[r2SCAN] AlZr6N4 [Cmcm]: resistivity–mean free path product along the worst axis = 38.5 ×10⁻¹⁶ Ω m²
[r2SCAN] AgSF [P-1]: resistivity–mean free path product along the worst axis = 746 ×10⁻¹⁶ Ω m²
[r2SCAN] LaNi2Cu2 [I4/mmm]: resistivity–mean free path product along the worst axis = 17.2 ×10⁻¹⁶ Ω m²
[r2SCAN] CePtSn [Pnma]: resistivity–mean free path product along the worst axis = 35.3 ×10⁻¹⁶ Ω m²